First-principles data

Experiment gives ZrO2 (phase not stated) an electron affinity of 2.4 eV. Calculations on the (010) surface of monoclinic ZrO2 (space group P21/c) (10.5 Å film) with RPBE yield an electron affinity (EA) of 0.97 eV.
Calculations on the (11-20) surface of Lu (space group P63/mmc) (5.3 Å film) with GGA-PBE yield an E_surf of 1.12 J m⁻².
Calculations on a (111) film of NiTi2 (about 10 Å thick, with Mo for the outermost Ti) with GGA-PBE yield a density of states N(E) averaged over approximately E_F ± 0.2 eV of 1.480 states/eV per atom.
Calculations on a (100) slab of ordered In0.5Al0.5N (space group Pna2_1, No. 33) (film 11.5 angstroms in thickness) with PBE+D3(BJ) (remark: doubtful: it includes the strain energy of another functional's geometry) yield an E_surf of 2.04 J m⁻².
With GGA-PBEsol, we obtain for a Ga_Si center (site 1 of 4) in SiO2 (space group P1, No. 1) (substitution level 1/8) a total magnetic moment per cell of 1 μB and a largest on-site spin moment of 0.213 μB.
Calculations on a neutral Sn_Hf center in HfSnO4 (space group Cmmm, No. 65) (-0.75% biaxial strain in the (001) plane ({001} in the parent tetragonal cell), 24-atom supercell) with GGA-PBEsol yield a mean radial shift ⟨Δr⟩ of the defect's first neighbours (negative if inward) of 0.004 Å and a maximum displacement of a host atom from its unrelaxed position of 0.011 Å.
With GGA-PBEsol, we obtain for a neutral V_Ta center in WC-type TaN (36-atom supercell) a density of states N(E) averaged over approximately E_F ± 0.4 eV of 0.211 states/eV per atom.
With WC, we obtain for a (001) slab of rock-salt LuBi (film 6.1 angstroms in thickness) a work function φ of 3.97 eV.